Calculated properties

antifluorite Li2Te (Fm-3m), (111) surface, 3.7 Å film | GGA-PBEsol | IP 4.7 eV